First-principles data

formula; symmetry; functional; incompressibility [GPa]
Al4Sb3As; P-43m; r2SCAN+rVV10; 61
CrPt2Zn; I4/mmm; r2SCAN; 196
HfTiI6; C2/m; r2SCAN+U+rVV10; 12
HfNb5C6; C2/m; r2SCAN; 301
YIr3Ga2; P6/mmm; r2SCAN; 195
ordered Ta0.75Nb0.25W; Pmmm; r2SCAN; 252
Ba2In4Ga3Sn; P-4m2; r2SCAN; 44
C28H38Br2Cu2N2P2PtS2; P-1; r2SCAN+rVV10; 11